Q: What does r2SCAN with HSE06 band edges give for the point defect W_Ta in K1 Na1 O5 Sm1 Ta1 (P4/nmm)?
A: The ZPL energy for hole capture by the 0 charge state is 3.95 eV, the reorganisation energy λ for hole capture by a centre of charge 0 is 1.27 eV, the average vibrational quantum for hole capture by a center of charge 0 is 73 meV, the peak emission energy Eem for hole capture at charge 0 (if radiative) is 2.68 eV and the FWHM at room temperature of the luminescence from hole capture by a centre of charge 0 is 0.76 eV.